Simulation summary

| Compound | Space group | Theory | Result |
|---|---|---|---|
| MgInBi2 | P4/mmm | r²SCAN+rVV10 | V_zz(Mg) -0.25 ×10²¹ V/m²; asymmetry parameter of the electric field gradient at Mg 0.00; Mg quadrupolar coupling constant C_Q (absolute value) 1.21 MHz; highest nuclear quadrupole resonance frequency of magnesium 0.364 MHz; V_zz(In) 0.28 ×10²¹ V/m²; asymmetry parameter of the electric field gradient at In 0.00 |
| monoclinic ScMgAg4 | C2/m, no. 12 | DFT (r2SCAN) | V_zz(Sc) -1.46 ×10²¹ V/m²; asymmetry parameter of the electric field gradient at Sc 1; Sc quadrupolar coupling constant C_Q (absolute value) 7.77 MHz; highest nuclear quadrupole resonance frequency of scandium 1.49 MHz; V_zz(Mg) -0.59 ×10²¹ V/m²; asymmetry parameter of the electric field gradient at Mg 0.04 |